DFT results

adsorbate-free MgO(100), ordered monolayer of the amine C8H19N (R-NH2 → RNH2*, R = octyl), 3.79 molecules per nm², 1 per cell by rev-vdW-DF2 (remark: this kind of calculation missed its lab check; such changes were mostly too negative) => ΔΦ (vacuum level shift, no band bending) -1.37 eV
bare monoclinic ZrO2(-111), ordered monolayer of the sulfonic acid C6H6O3S (R-SO3H → RSO3* + H*, R = phenyl, H* on a surface anion), 2.25 molecules per nm², 1 per cell by r²SCAN+rVV10 on rev-vdW-DF2 geometries (remark: this kind of calculation missed its lab check; such changes were mostly too negative) => ΔΦ (vacuum level shift, no band bending) -0.09 eV
Si(110):H (1 H per topmost Si), ordered monolayer of the alkyne C8H6 (Si-H* + R-C≡CH → Si-CH=CHR*, R = phenyl), 4.79 molecules per nm², 2 per cell by rev-vdW-DF2 (remark: this kind of calculation missed its lab check; such changes were mostly too negative) => ΔΦ (vacuum level shift, no band bending) -0.96 eV
pristine (111) facet of Ag, ordered monolayer of the phosphonic acid C12H11O3P (R-PO(OH)2 → RPO3H* + ½ H2, R = biphenyl-4-yl), 3.97 molecules per nm², 2 per cell by rev-vdW-DF2 (remark: this kind of calculation missed its lab check; such changes were mostly too negative) => overlayer-induced change in work function ΔW -0.66 eV
pristine (111) facet of Au, ordered monolayer of the phosphonic acid C12H11O3P (R-PO(OH)2 → RPO3H* + ½ H2, R = biphenyl-4-yl), 3.43 molecules per nm², 1 per cell by rev-vdW-DF2 (remark: this kind of calculation missed its lab check; such changes were mostly too negative; without the herringbone reconstruction) => overlayer-induced change in work function ΔW -0.87 eV
adsorbate-free GaN(10-10), ordered monolayer of the thiol C10H5F17S (R-SH → RS* + H*, R = 1H,1H,2H,2H-perfluorodecyl, H* on a surface anion), 2.03 molecules per nm², 1 per cell by r²SCAN+rVV10 on rev-vdW-DF2 geometries (remark: this kind of calculation missed its lab check; such changes were mostly too negative) => ΔΦ (vacuum level shift, no band bending) 0.21 eV
bare Ir(111), ordered monolayer of the alcohol C12H26O (R-OH → RO* + ½ H2, R = dodecyl), 3.93 molecules per nm², 1 per cell by rev-vdW-DF2 (remark: this kind of calculation missed its lab check; such changes were mostly too negative) => overlayer-induced change in work function ΔW -1.29 eV
bare NiAl(110), ordered monolayer of the phosphonic acid C18H39O3P (R-PO(OH)2 → RPO3* + H2, R = octadecyl), 3.46 molecules per nm², 2 per cell by BEEF-vdW on rev-vdW-DF2 geometries (remark: this kind of calculation missed its lab check; such changes were mostly too negative; the molecules pull a cation off the surface, and may etch it) => overlayer-induced change in work function ΔW -1.60 eV